orthorhombic Hf0.5Zr0.5O2 between W(001) electrodes, Zr atom (bonded to 5 O at 2.03 to 2.33 Å and 1 H at 2.11 Å; bonded to the added H; 3.0 Å into the orthorhombic Hf0.5Zr0.5O2 from the electrode's outer plane that the polarization points away from) at interstitial H (1.5 Å into the orthorhombic Hf0.5Zr0.5O2 from the electrode's outer plane that the polarization points away from) in a stack
functional: PBEsol ΔSCF on r2SCAN geometries
remark: atoms' shifts narrowly missed their lab check; one small model of the interface; without the defect, a final state screened by an electron from the metal, up to 1 eV under the poorly screened one; a final state screened by an electron from the metal, up to 1 eV under the poorly screened one
ΔBE (Zr 3d, same atom, with defect minus without): 0.12 eV
initial-state Zr 3d binding energy shift relative to the same atom in the defect-free structure: 0.16 eV
final-state component of the Zr 3d CLS vs. the same atom in the defect-free cell: -0.04 eV

o-Hf0.5Zr0.5O2(100) on a-SiO2, Zr atom (bonded to 2 H at 1.89 to 1.91 Å and 6 O at 2.06 to 2.42 Å; bonded to the added H; 1.5 Å into the orthorhombic Hf0.5Zr0.5O2 from the interface) at an O vacancy with added 2 H (charge 0; 0.9 Å into the orthorhombic Hf0.5Zr0.5O2 from the interface) in a stack
functional: HSE06 ΔSCF
remark: atoms' shifts narrowly missed their lab check; one small model of the interface; the alloy is an ordered stand-in
ΔBE (Zr 3d, same atom, with defect minus without): -0.20 eV

monoclinic ZrO2 (space group P21/c), Ga–N complex (GaZr–NO), charge +2, on the O site with 3 Zr at 2.05 to 2.16 Å, atom: Zr with 6 O at 2.03 to 2.25 Å and 1 N at 2.43 Å, 2.2 Å from the defect
functional: HSE06 ΔSCF on r2SCAN geometries
remark: such values missed their lab check, which had only other elements
ΔEB(Zr 3d) relative to the perfect crystal: 0.35 eV